Computed values

We ran optPBE-vdW on Cu2 Lu1 O2 Sc1 Te2 [P4mm, No. 99] (remark: without LO-TO splitting) and found that its top zone-centre optical mode is 502 cm^-1.